Calculated properties

According to ωB97M-V/SMD//B3LYP-D4 with no outer waters, aqueous [Hf(C5H7O2)2(H2O)4]²⁺ (square antiprismatic, singlet, ligand bound by 4 carbonyl O; ligand, in any protonation state: acetylacetonate) has an intrinsic atomic orbital partial charge on hafnium of 1.76 e, a mean intrinsic atomic orbital charge per acetylacetonate ligand of -0.30 e, an average IAO charge per water ligand of 0.21 e and a net atomic charge of the most positive H from IAO population analysis of 0.444 e.